- HfPdSi2 [Pmc21]: PBEsol density of states within about 0.2 eV of the Fermi energy 0.497 states/eV per atom
- Co7RhZn4B4 [P1]: HSE06 (remark: doubtful: it includes the strain energy of another functional's geometry) mixing energy relative to Rh2ZnB and Co2ZnB in the Cmcm structure 12.79 meV per atom
- ScCu4P2(11-20) surface [R-3m], film 3.9 angstroms in thickness: LDA (remark: doubtful: it includes the strain energy of another functional's geometry) surface energy σ 1.57 J/m²
- LaPt4Zn [Cmmm], Cu substituting for Zn, 1 in 6: r2SCAN+SOC density of states within about 0.4 eV of the Fermi energy 0.454 states/eV per atom
- In4Ga4Se7Te [Pm], Hg atom occupying an In lattice site (site 1 of 4), 1 of 8 replaced: HSE06+D3(BJ) (remark: doubtful: it includes the strain energy of another functional's geometry) ΔE_sub 1.44 eV
- Ca2Pd [P31m]: r2SCAN density of states within about 0.4 eV of the Fermi energy 0.461 states/eV per atom
- CaHf4Zn5 [P4/mmm]: TM density of states within about 0.2 eV of the Fermi energy 0.420 states/eV per atom
- TiSn2PtS8 [P2/m], neutral antisite S on the Sn sublattice (site 1 of 2), 24-site supercell, all Δμ = 0 relative to the elemental phases: rev-vdW-DF2 (remark: doubtful: it includes the strain energy of another functional's geometry) energy of formation 2.11 eV